DFT results

InAlSi2Se6 (P4/mbm, #127) was studied in DFT-HSE06, where its calculated minimum direct band gap equals 1.60 eV.

Within DFT-HSE06, (SF6)(F2) (R-3, #148) is found to have a calculated minimum direct band gap of 6.85 eV.

Ba3IrO6 (P2_1/c, #14) was studied in DFT-HSE06, where its calculated minimum direct band gap equals 2.07 eV.

Within DFT-HSE06, KAc2AsTe2 (P-3m1, #164) is found to have a calculated minimum direct band gap of 1.88 eV and a calculated band gap including spin-orbit coupling of 1.25 eV.

Li4CdGe2TeSe6 (Cc, #9) was studied in DFT-HSE06, where its calculated minimum direct band gap equals 2.69 eV and its calculated band gap including spin-orbit coupling equals 2.54 eV.

Within r2SCANh, Zn4Be12PoSe15 (Cm, #8) is found to have a calculated minimum direct band gap of 3.18 eV, a calculated band gap including spin-orbit coupling of 2.78 eV, a volumetric mass density of 4.84 g/cm^3 and an energy above the convex hull of competing phases of 47 meV per atom.

MgZnP2Se6 (P2_1, #4) was studied in DFT-HSE06, where its calculated minimum direct band gap equals 2.74 eV.

Within DFT-r2SCAN, Tl2TiF6 (C2/m) is found to have a calculated minimum direct band gap of 4.08 eV.